Calculated properties

crystal  space group  theory  result
ZnBe$_{3}$Te$_{4}$  P$\bar{4}$3m  DFT-r2SCAN  lattice thermal conductivity in its best direction at 300 K by the Boltzmann equation in r2SCAN 24.18 W/(m K)
Sc$_{3}$Al$_{5}$O$_{12}$  Ia$\bar{3}$d  DFT-r2SCAN  lattice thermal conductivity in its best direction at 300 K by the Boltzmann equation in r2SCAN 5.16 W/(m K)
Ca$_{3}$MoN$_{4}$  Pmn2$_{1}$  DFT-r2SCAN  lattice thermal conductivity in its best direction at 300 K by the Boltzmann equation in r2SCAN 14.14 W/(m K)
RbV$_{3}$O$_{8}$  P2$_{1}$/m  r2SCAN+rVV10  lattice thermal conductivity in its best direction at 300 K by the Boltzmann equation in r2SCAN 2.57 W/(m K)
Mg$_{2}$GaPN$_{4}$  Pmn2$_{1}$  DFT-r2SCAN  lattice thermal conductivity in its best direction at 300 K by the Boltzmann equation in r2SCAN 50.52 W/(m K)
Ca$_{2}$GeO$_{4}$  P2$_{1}$/c  DFT-r2SCAN  lattice thermal conductivity in its best direction at 300 K by the Boltzmann equation in r2SCAN 2.47 W/(m K)
Sr$_{3}$Ga$_{3}$N$_{5}$  P$\bar{1}$  DFT-r2SCAN  lattice thermal conductivity in its best direction at 300 K by the Boltzmann equation in r2SCAN 4.31 W/(m K)
MgZnO2  P3m1  DFT-r2SCAN  lattice thermal conductivity in its best direction at 300 K by the Boltzmann equation in r2SCAN 51.32 W/(m K); rise in the lattice thermal conductivity in r2SCAN at 300 K with one isotope of each element 8.95 %